Computed values

compound & case & method & remark & result \\
\hline
gas-phase reaction W(CH$_3$O)$_2$Br$_3$ + CH$_3$OH → W(CH$_3$O)$_3$Br$_2$ + HBr & - & transition-state theory with Eckart tunneling on PBE0-D3(BJ)//ωB97X-D3(BJ) & the same calculation in ωB97M-V missed its lab check on rates; overstated, as the saddle lies below the reactants; strong spin-orbit coupling is left out & log10 of the bimolecular rate constant in cm³/(molecule·s) at 100 °C (high-pressure limit) -15.0; log10 of the bimolecular rate constant in cm³/(molecule·s) at 200 °C (high-pressure limit) -15.0; log10 of the bimolecular rate constant in cm³/(molecule·s) at 300 °C (high-pressure limit) -14.9; log10 of the bimolecular rate constant in cm³/(molecule·s) at 400 °C (high-pressure limit) -14.8 \\
gas-phase protolysis Ru(Me-amd)2(CO)2 + HI → Ru(Me-amd)I(CO)2 + HMe-amd & HMe-amd: N,N'-dimethylacetamidine, Me-amd: N,N'-dimethylacetamidinate & transition-state theory with Eckart tunneling on r2SCAN-D4//ωB97X-D3(BJ) & the same calculation in ωB97M-V missed its lab check on rates; overstated, as the saddle lies below the reactants; the pair may be trapped as a complex & log10 of the bimolecular rate constant in cm³/(molecule·s) at 100 °C (high-pressure limit) -9.7; log10 of the bimolecular rate constant in cm³/(molecule·s) at 200 °C (high-pressure limit) -10.1; log10 of the bimolecular rate constant in cm³/(molecule·s) at 300 °C (high-pressure limit) -10.7; log10 of the bimolecular rate constant in cm³/(molecule·s) at 400 °C (high-pressure limit) -11.2 \\
gas-phase ligand exchange Ti(N(CH3)2)2Cl2 + Si2H6 → TiH(N(CH3)2)Cl2 + CH3N(CH3)SiH2SiH3 & - & transition-state theory with Eckart tunneling on PBE0-D3(BJ)//ωB97X-D3(BJ) & not checked against measurements & log10 of the bimolecular rate constant in cm³/(molecule·s) at 100 °C (high-pressure limit) -22.5; log10 of the bimolecular rate constant in cm³/(molecule·s) at 200 °C (high-pressure limit) -21.1; log10 of the bimolecular rate constant in cm³/(molecule·s) at 300 °C (high-pressure limit) -20.2; log10 of the bimolecular rate constant in cm³/(molecule·s) at 400 °C (high-pressure limit) -19.5 \\
gas-phase oxygen transfer Ir(EtCp)(CO) + N2O → IrO(EtCp)(CO) + N2 & - & transition-state theory with Eckart tunneling on r2SCAN-D4//ωB97X-D3(BJ) & the same calculation in ωB97M-V missed its lab check on rates; needs a change of spin, so may be far slower; another path, which needs no crossing of spins, may set the rate; overstated, as the saddle lies below the reactants; strong spin-orbit coupling is left out; a far lower saddle may exist & singlet-channel log₁₀[k$_∞$(100 °C)/(cm³ molecule⁻¹ s⁻¹)] -10.7; singlet-channel log₁₀[k$_∞$(200 °C)/(cm³ molecule⁻¹ s⁻¹)] -11.6; singlet-channel log₁₀[k$_∞$(300 °C)/(cm³ molecule⁻¹ s⁻¹)] -12.2; singlet-channel log₁₀[k$_∞$(400 °C)/(cm³ molecule⁻¹ s⁻¹)] -12.6 \\
formation of Mo(CH$_2$CHCHCH$_2$)$_2$(SiH$_3$)$_2$ from Mo(CH$_2$CHCHCH$_2$)$_2$ and Si$_2$H$_6$ by gas-phase oxidative addition & - & transition-state theory with Eckart tunneling on PW6B95-D3(BJ)//ωB97X-D3(BJ) & the same calculation in ωB97M-V missed its lab check on rates; needs a change of spin, so may be far slower; may be far slower at low pressure; a path in another spin may be far faster & triplet-channel log₁₀[k$_∞$(100 °C)/(cm³ molecule⁻¹ s⁻¹)] -16.8; triplet-channel log₁₀[k$_∞$(200 °C)/(cm³ molecule⁻¹ s⁻¹)] -16.5; triplet-channel log₁₀[k$_∞$(300 °C)/(cm³ molecule⁻¹ s⁻¹)] -16.2; triplet-channel log₁₀[k$_∞$(400 °C)/(cm³ molecule⁻¹ s⁻¹)] -15.9 \\
gas-phase ligand exchange Cu(dmap)2 + SiH(CH3)3 → CuH(dmap) + Si(CH3)3(OCH(CH2N(CH3)2)(CH3)) & dmap: 1-dimethylamino-2-propoxide & transition-state theory with Eckart tunneling on PBE0-D3(BJ)//ωB97X-D3(BJ) & not checked against measurements & log10 of the bimolecular rate constant in cm³/(molecule·s) at 100 °C (high-pressure limit) -22.0; log10 of the bimolecular rate constant in cm³/(molecule·s) at 200 °C (high-pressure limit) -20.7; log10 of the bimolecular rate constant in cm³/(molecule·s) at 300 °C (high-pressure limit) -19.9; log10 of the bimolecular rate constant in cm³/(molecule·s) at 400 °C (high-pressure limit) -19.3 \\
SnCl$_2$ + GeH$_3$ → SnCl + GeH$_3$Cl (abstraction, gas phase) & - & transition-state theory with Eckart tunneling on PW6B95-D3(BJ)//ωB97X-D3(BJ) & overstated, as the saddle lies below the reactants & log10 of the bimolecular rate constant in cm³/(molecule·s) at 100 °C (high-pressure limit) -11.8; log10 of the bimolecular rate constant in cm³/(molecule·s) at 200 °C (high-pressure limit) -12.2; log10 of the bimolecular rate constant in cm³/(molecule·s) at 300 °C (high-pressure limit) -12.4; log10 of the bimolecular rate constant in cm³/(molecule·s) at 400 °C (high-pressure limit) -12.5 \\
gas-phase reaction Al(CH$_3$)$_2$Cl + CH$_3$CH$_2$OH → Al(CH$_3$CH$_2$O)(CH$_3$)Cl + CH$_4$ & - & transition-state theory with Eckart tunneling on PW6B95-D3(BJ)//ωB97X-D3(BJ) & the same calculation in ωB97M-V missed its lab check on rates; overstated, as the saddle lies below the reactants & log10 of the bimolecular rate constant in cm³/(molecule·s) at 100 °C (high-pressure limit) -12.2; log10 of the bimolecular rate constant in cm³/(molecule·s) at 200 °C (high-pressure limit) -12.8; log10 of the bimolecular rate constant in cm³/(molecule·s) at 300 °C (high-pressure limit) -13.2; log10 of the bimolecular rate constant in cm³/(molecule·s) at 400 °C (high-pressure limit) -13.4 \\
the gas-phase ligand exchange TiHCl3 + SiH4 → TiH2Cl2 + SiH3Cl & - & transition-state theory with Eckart tunneling on CCSD(T)//ωB97X-D3(BJ) & not checked against measurements; its basis overbinds saddles with such heavy atoms, so the barrier is probably too low & log10 of the bimolecular rate constant in cm³/(molecule·s) at 100 °C (high-pressure limit) -27.7; log10 of the bimolecular rate constant in cm³/(molecule·s) at 200 °C (high-pressure limit) -24.7; log10 of the bimolecular rate constant in cm³/(molecule·s) at 300 °C (high-pressure limit) -22.7; log10 of the bimolecular rate constant in cm³/(molecule·s) at 400 °C (high-pressure limit) -21.3 \\
AlH(CH$_3$)$_2$ + CF$_3$ → Al(CH$_3$)$_2$ + CHF$_3$ (abstraction, gas phase) & - & transition-state theory with Eckart tunneling on CCSD(T)//ωB97X-D3(BJ) & this method's rates of abstraction were about tenfold off measurements & log10 of the bimolecular rate constant in cm³/(molecule·s) at 100 °C (high-pressure limit) -15.8; log10 of the bimolecular rate constant in cm³/(molecule·s) at 200 °C (high-pressure limit) -15.4; log10 of the bimolecular rate constant in cm³/(molecule·s) at 300 °C (high-pressure limit) -15.2; log10 of the bimolecular rate constant in cm³/(molecule·s) at 400 °C (high-pressure limit) -14.9 \\
gas-phase silylation reaction ZrF$_4$ + SiH$_2$Cl$_2$ → Zr(SiHCl$_2$)F$_3$ + HF & - & transition-state theory with Eckart tunneling on PBE0-D3(BJ)//ωB97X-D3(BJ) & not checked against measurements & log10 of the bimolecular rate constant in cm³/(molecule·s) at 100 °C (high-pressure limit) -40.6; log10 of the bimolecular rate constant in cm³/(molecule·s) at 200 °C (high-pressure limit) -34.9; log10 of the bimolecular rate constant in cm³/(molecule·s) at 300 °C (high-pressure limit) -31.2; log10 of the bimolecular rate constant in cm³/(molecule·s) at 400 °C (high-pressure limit) -28.6 \\
formation of MoH(CH$_2$CHCHCH$_2$)$_2$(OH) from Mo(CH$_2$CHCHCH$_2$)$_2$ and H$_2$O by gas-phase oxidative addition & - & transition-state theory with Eckart tunneling on PBE0-D3(BJ)//ωB97X-D3(BJ) & the same calculation in ωB97M-V missed its lab check on rates; needs a change of spin, so may be far slower; another path, which needs no crossing of spins, may set the rate; may be far slower at low pressure & singlet-channel log₁₀[k$_∞$(100 °C)/(cm³ molecule⁻¹ s⁻¹)] -23.5; singlet-channel log₁₀[k$_∞$(200 °C)/(cm³ molecule⁻¹ s⁻¹)] -21.7; singlet-channel log₁₀[k$_∞$(300 °C)/(cm³ molecule⁻¹ s⁻¹)] -20.5; singlet-channel log₁₀[k$_∞$(400 °C)/(cm³ molecule⁻¹ s⁻¹)] -19.5 \\
gas-phase reaction GaFI$_2$ + HI → GaI$_3$ + HF & - & transition-state theory with Eckart tunneling on r2SCAN-D4//ωB97X-D3(BJ) & the same calculation in ωB97M-V missed its lab check on rates; overstated, as the saddle lies below the reactants & log10 of the bimolecular rate constant in cm³/(molecule·s) at 100 °C (high-pressure limit) -11.0; log10 of the bimolecular rate constant in cm³/(molecule·s) at 200 °C (high-pressure limit) -11.5; log10 of the bimolecular rate constant in cm³/(molecule·s) at 300 °C (high-pressure limit) -11.9; log10 of the bimolecular rate constant in cm³/(molecule·s) at 400 °C (high-pressure limit) -12.1 \\
oxygen-transfer redox reaction MoBr$_4$(g) + N$_2$O(g) → MoOBr$_4$(g) + N$_2$(g) & - & transition-state theory with Eckart tunneling on r2SCAN-D4//ωB97X-D3(BJ) & the same calculation in ωB97M-V missed its lab check on rates; spin-contaminated; needs a change of spin, so may be far slower; a path in another spin may be far faster; a far lower saddle may exist & singlet-channel log₁₀[k$_∞$(100 °C)/(cm³ molecule⁻¹ s⁻¹)] -27.5; singlet-channel log₁₀[k$_∞$(200 °C)/(cm³ molecule⁻¹ s⁻¹)] -24.5; singlet-channel log₁₀[k$_∞$(300 °C)/(cm³ molecule⁻¹ s⁻¹)] -22.5; singlet-channel log₁₀[k$_∞$(400 °C)/(cm³ molecule⁻¹ s⁻¹)] -21.0 \\
gas-phase reaction In(CH$_3$)Cl$_2$ + HCl → InCl$_3$ + CH$_4$ & - & transition-state theory with Eckart tunneling on CCSD(T)//ωB97X-D3(BJ) & the same calculation in ωB97M-V missed its lab check on rates; its basis overbinds saddles with such heavy atoms, so the barrier is probably too low & log10 of the bimolecular rate constant in cm³/(molecule·s) at 100 °C (high-pressure limit) -21.5; log10 of the bimolecular rate constant in cm³/(molecule·s) at 200 °C (high-pressure limit) -19.9; log10 of the bimolecular rate constant in cm³/(molecule·s) at 300 °C (high-pressure limit) -18.7; log10 of the bimolecular rate constant in cm³/(molecule·s) at 400 °C (high-pressure limit) -17.9 \\
ligand redistribution SiH$_2$I$_2$(g) + AlI$_3$(g) → SiHI$_3$(g) + AlHI$_2$(g) & - & transition-state theory with Eckart tunneling on PW6B95-D3(BJ)//ωB97X-D3(BJ) & not checked against measurements & log10 of the bimolecular rate constant in cm³/(molecule·s) at 100 °C (high-pressure limit) -23.8; log10 of the bimolecular rate constant in cm³/(molecule·s) at 200 °C (high-pressure limit) -22.3; log10 of the bimolecular rate constant in cm³/(molecule·s) at 300 °C (high-pressure limit) -21.3; log10 of the bimolecular rate constant in cm³/(molecule·s) at 400 °C (high-pressure limit) -20.5 \\
gas-phase ligand exchange Ti(N(CH3)2)3Cp + AlH3 → TiH(N(CH3)2)3 + AlH2Cp & - & transition-state theory with Eckart tunneling on r2SCAN-D4//ωB97X-D3(BJ) & not checked against measurements & log10 of the bimolecular rate constant in cm³/(molecule·s) at 100 °C (high-pressure limit) -15.4; log10 of the bimolecular rate constant in cm³/(molecule·s) at 200 °C (high-pressure limit) -14.5; log10 of the bimolecular rate constant in cm³/(molecule·s) at 300 °C (high-pressure limit) -14.4; log10 of the bimolecular rate constant in cm³/(molecule·s) at 400 °C (high-pressure limit) -14.4 \\
ligand redistribution TaH$_2$I$_3$(g) + AlH$_3$(g) → TaH$_3$I$_2$(g) + AlH$_2$I(g) & - & transition-state theory with Eckart tunneling on ωB97M-V//ωB97X-D3(BJ) & not checked against measurements; in ωB97M-V at 300 °C it's limited by collisions, so only an upper bound; overstated, as the saddle lies below the reactants; the pair may be trapped as a complex & log10 of the bimolecular rate constant in cm³/(molecule·s) at 100 °C (high-pressure limit) -9.4; log10 of the bimolecular rate constant in cm³/(molecule·s) at 200 °C (high-pressure limit) -9.3; log10 of the bimolecular rate constant in cm³/(molecule·s) at 300 °C (high-pressure limit) -9.3; log10 of the bimolecular rate constant in cm³/(molecule·s) at 400 °C (high-pressure limit) -9.3 \\
gas-phase reaction Ga(C$_2$H$_5$)F$_2$ + HF → GaF$_3$ + C$_2$H$_6$ & - & transition-state theory with Eckart tunneling on r2SCAN-D4//ωB97X-D3(BJ) & the same calculation in ωB97M-V missed its lab check on rates & log10 of the bimolecular rate constant in cm³/(molecule·s) at 100 °C (high-pressure limit) -17.1; log10 of the bimolecular rate constant in cm³/(molecule·s) at 200 °C (high-pressure limit) -16.3; log10 of the bimolecular rate constant in cm³/(molecule·s) at 300 °C (high-pressure limit) -15.7; log10 of the bimolecular rate constant in cm³/(molecule·s) at 400 °C (high-pressure limit) -15.3 \\
gas-phase reaction SiHF(CH$_3$)$_2$ + HF → SiHF$_2$CH$_3$ + CH$_4$ & - & transition-state theory with Eckart tunneling on CCSD(T)//ωB97X-D3(BJ) & the same calculation in ωB97M-V missed its lab check on rates & log10 of the bimolecular rate constant in cm³/(molecule·s) at 100 °C (high-pressure limit) -32.7; log10 of the bimolecular rate constant in cm³/(molecule·s) at 200 °C (high-pressure limit) -28.6; log10 of the bimolecular rate constant in cm³/(molecule·s) at 300 °C (high-pressure limit) -26.0; log10 of the bimolecular rate constant in cm³/(molecule·s) at 400 °C (high-pressure limit) -24.1 \\
gas-phase reaction In(CH$_3$)$_3$ + CH$_3$CH$_2$OH → In(CH$_3$CH$_2$O)(CH$_3$)$_2$ + CH$_4$ & - & transition-state theory with Eckart tunneling on PW6B95-D3(BJ)//ωB97X-D3(BJ) & the same calculation in ωB97M-V missed its lab check on rates & log10 of the bimolecular rate constant in cm³/(molecule·s) at 100 °C (high-pressure limit) -19.6; log10 of the bimolecular rate constant in cm³/(molecule·s) at 200 °C (high-pressure limit) -18.7; log10 of the bimolecular rate constant in cm³/(molecule·s) at 300 °C (high-pressure limit) -18.1; log10 of the bimolecular rate constant in cm³/(molecule·s) at 400 °C (high-pressure limit) -17.6 \\
abstraction reaction SiCl(CH$_3$)$_3$ + Br → SiCl(CH$_2$)(CH$_3$)$_2$ + HBr in the gas phase & - & transition-state theory with Eckart tunneling on r2SCAN-D4//ωB97X-D3(BJ) & a lower saddle may exist & log10 of the bimolecular rate constant in cm³/(molecule·s) at 100 °C (high-pressure limit) -15.4; log10 of the bimolecular rate constant in cm³/(molecule·s) at 200 °C (high-pressure limit) -14.5; log10 of the bimolecular rate constant in cm³/(molecule·s) at 300 °C (high-pressure limit) -13.9; log10 of the bimolecular rate constant in cm³/(molecule·s) at 400 °C (high-pressure limit) -13.5 \\
formation of Rh(CH$_2$CHCH$_2$)(NH$_2$)$_2$(CO)$_2$ from Rh(CH$_2$CHCH$_2$)(CO)$_2$ and N$_2$H$_4$ by gas-phase oxidative addition & - & transition-state theory with Eckart tunneling on PW6B95-D3(BJ)//ωB97X-D3(BJ) & the same calculation in ωB97M-V missed its lab check on rates; spin-contaminated; may be far slower at low pressure & log10 of the bimolecular rate constant in cm³/(molecule·s) at 100 °C (high-pressure limit) -42.2; log10 of the bimolecular rate constant in cm³/(molecule·s) at 200 °C (high-pressure limit) -36.3; log10 of the bimolecular rate constant in cm³/(molecule·s) at 300 °C (high-pressure limit) -32.4; log10 of the bimolecular rate constant in cm³/(molecule·s) at 400 °C (high-pressure limit) -29.6 \\
gas-phase protolysis NbCp(CO)4 + CH3OH → Nb(CH3O)(CO)4 + CpH & - & transition-state theory with Eckart tunneling on PBE0-D3(BJ)//ωB97X-D3(BJ) & the same calculation in ωB97M-V missed its lab check on rates & log10 of the bimolecular rate constant in cm³/(molecule·s) at 100 °C (high-pressure limit) -30.7; log10 of the bimolecular rate constant in cm³/(molecule·s) at 200 °C (high-pressure limit) -27.3; log10 of the bimolecular rate constant in cm³/(molecule·s) at 300 °C (high-pressure limit) -25.0; log10 of the bimolecular rate constant in cm³/(molecule·s) at 400 °C (high-pressure limit) -23.4 \\
ligand redistribution IrCl(CO)$_3$(g) + Si$_2$H$_6$(g) → IrH(CO)$_3$(g) + SiH$_3$SiH$_2$Cl(g) & - & transition-state theory with Eckart tunneling on CCSD(T)//ωB97X-D3(BJ) & not checked against measurements; its basis overbinds saddles with such heavy atoms, so the barrier is probably too low & log10 of the bimolecular rate constant in cm³/(molecule·s) at 100 °C (high-pressure limit) -21.1; log10 of the bimolecular rate constant in cm³/(molecule·s) at 200 °C (high-pressure limit) -19.8; log10 of the bimolecular rate constant in cm³/(molecule·s) at 300 °C (high-pressure limit) -18.9; log10 of the bimolecular rate constant in cm³/(molecule·s) at 400 °C (high-pressure limit) -18.3 \\
gas-phase abstraction Ti(CH3CH(CH3)O)4 + H → Ti(CH3CH(CH2)O)(CH3CH(CH3)O)3 + H2 & - & transition-state theory with Eckart tunneling on ωB97M-V//ωB97X-D3(BJ) & not checked against measurements & log10 of the bimolecular rate constant in cm³/(molecule·s) at 100 °C (high-pressure limit) -16.4; log10 of the bimolecular rate constant in cm³/(molecule·s) at 200 °C (high-pressure limit) -15.2; log10 of the bimolecular rate constant in cm³/(molecule·s) at 300 °C (high-pressure limit) -14.4; log10 of the bimolecular rate constant in cm³/(molecule·s) at 400 °C (high-pressure limit) -13.8 \\
abstraction reaction NH$_2$ + Sb(N(CH$_3$)$_2$)3 → Sb(CH$_3$NCH$_2$)(N(CH$_3$)$_2$)2 + NH$_3$ (gas phase) & - & transition-state theory with Eckart tunneling on PBE0-D3(BJ)//ωB97X-D3(BJ) & - & log10 of the bimolecular rate constant in cm³/(molecule·s) at 100 °C (high-pressure limit) -12.6; log10 of the bimolecular rate constant in cm³/(molecule·s) at 200 °C (high-pressure limit) -12.7; log10 of the bimolecular rate constant in cm³/(molecule·s) at 300 °C (high-pressure limit) -12.7; log10 of the bimolecular rate constant in cm³/(molecule·s) at 400 °C (high-pressure limit) -12.7 \\
the gas-phase reaction Ru(cyclo[CHCHCHCHN])(EtCp) + SiF(OSiH3)3 → Ru(cyclo[CHCHCHCHN])F + Si(OSiH3)3(cyclo[C(CH2CH3)CHCHCHCH]) & second reactant: a molecular model of a fluoride; surface modeled: silica & transition-state theory with Eckart tunneling on PW6B95-D3(BJ)//ωB97X-D3(BJ) & not checked against measurements; in ωB97M-V at 300 °C it's limited by the products' separation, so only an upper bound & log10 of the bimolecular rate constant in cm³/(molecule·s) at 100 °C (high-pressure limit) -64.6; log10 of the bimolecular rate constant in cm³/(molecule·s) at 200 °C (high-pressure limit) -52.8; log10 of the bimolecular rate constant in cm³/(molecule·s) at 300 °C (high-pressure limit) -45.1; log10 of the bimolecular rate constant in cm³/(molecule·s) at 400 °C (high-pressure limit) -39.7 \\
VCl$_4$ + CH$_3$ → VCl$_3$ + CH$_3$Cl (abstraction, gas phase) & - & transition-state theory with Eckart tunneling on ωB97M-V//ωB97X-D3(BJ) & not checked against measurements & log10 of the bimolecular rate constant in cm³/(molecule·s) at 100 °C (high-pressure limit) -13.7; log10 of the bimolecular rate constant in cm³/(molecule·s) at 200 °C (high-pressure limit) -13.3; log10 of the bimolecular rate constant in cm³/(molecule·s) at 300 °C (high-pressure limit) -13.0; log10 of the bimolecular rate constant in cm³/(molecule·s) at 400 °C (high-pressure limit) -12.8 \\
vapor-phase conversion of RuCl2(CO)2 into RuH(CH3)Cl2(CO)2 via CH4 oxidative addition & - & transition-state theory with Eckart tunneling on ωB97M-V//ωB97X-D3(BJ) & this method missed its lab check on rates; a lower saddle may exist; may be far slower at low pressure & log10 of the bimolecular rate constant in cm³/(molecule·s) at 100 °C (high-pressure limit) -32.3; log10 of the bimolecular rate constant in cm³/(molecule·s) at 200 °C (high-pressure limit) -28.2; log10 of the bimolecular rate constant in cm³/(molecule·s) at 300 °C (high-pressure limit) -25.5; log10 of the bimolecular rate constant in cm³/(molecule·s) at 400 °C (high-pressure limit) -23.5 \\
the gas-phase protolysis TiF2I2 + HF → TiF3I + HI & - & transition-state theory with Eckart tunneling on PBE0-D3(BJ)//ωB97X-D3(BJ) & the same calculation in ωB97M-V missed its lab check on rates & log10 of the bimolecular rate constant in cm³/(molecule·s) at 100 °C (high-pressure limit) -16.6; log10 of the bimolecular rate constant in cm³/(molecule·s) at 200 °C (high-pressure limit) -15.8; log10 of the bimolecular rate constant in cm³/(molecule·s) at 300 °C (high-pressure limit) -15.3; log10 of the bimolecular rate constant in cm³/(molecule·s) at 400 °C (high-pressure limit) -14.9 \\
the gas-phase ligand exchange RhHCl2 + SiH4 → RhH2Cl + SiH3Cl & - & transition-state theory with Eckart tunneling on PBE0-D3(BJ)//ωB97X-D3(BJ) & not checked against measurements; the pair may lose H2 instead; needs a change of spin, so may be far slower; a path in another spin may be far faster & triplet-channel log₁₀[k$_∞$(100 °C)/(cm³ molecule⁻¹ s⁻¹)] -21.3; triplet-channel log₁₀[k$_∞$(200 °C)/(cm³ molecule⁻¹ s⁻¹)] -19.6; triplet-channel log₁₀[k$_∞$(300 °C)/(cm³ molecule⁻¹ s⁻¹)] -18.5; triplet-channel log₁₀[k$_∞$(400 °C)/(cm³ molecule⁻¹ s⁻¹)] -17.7 \\